Calculated properties

We ran PBEsol ΔSCF on r²SCAN+rVV10 geometries on a surface Ru atom (bonded to H, 6 Al and 4 Ru, and to C and Ru of the adsorbate; 0.1 Å above the adsorbate-free surface's top heavy atom) beside intact adsorbed Ru(EtCp)2 on bare RuAl(110) (coverage 1.00 per nm²) (remark: its lab check passed, but had no case like this; partly dissociated, with a bond stretched by over 18%; at best metastable, as a reacted form is lower) and found that its Ru 3d5/2 CLS relative to the substrate component is 0.29 eV. We ran RPBE ΔSCF on r²SCAN+rVV10 geometries on a Ru atom (in C8H10O2Ru; bonded to 6 C, and to 2 Ru of the surface) of the adsorbed product of the step Ru(dmbd)(CO)3 → Ru(dmbd)(CO)2* + CO* (dmbd = 2,3-dimethylbutadiene) on bare Ru(0001) (coverage 0.99 per nm²) (remark: not checked against measurements; the product may have lower forms; less sure for a transition metal in a compound) and found that its core-level Ru 3d5/2 binding-energy shift (relative to Ru bonded to 7 C in gaseous Ru(dmbd)(CO)3, after adding the adsorbate-free surface's work function) is -2.26 eV. We ran r²SCAN ΔSCF on r²SCAN+rVV10 geometries on a Ru atom (bonded to 9 C, and to Si of the surface) of intact adsorbed RuCp2 on bare (100)-oriented silicon surface with asymmetric dimers in a primitive (2×2) pattern (surface coverage 0.85 nm⁻²) (remark: not checked against measurements; partly dissociated, with a bond stretched by over 18%; less sure for a transition metal in a compound) and found that its core-level Ru 3d5/2 binding-energy shift (relative to Ru bonded to 10 C in gaseous RuCp2) is 0.04 eV, its initial-state part of the Ru 3d5/2 shift (relative to Ru bonded to 10 C in gaseous RuCp2) is 1.94 eV and its final-state (screening) part of the Ru 3d5/2 shift (relative to Ru bonded to 10 C in gaseous RuCp2) is -1.90 eV.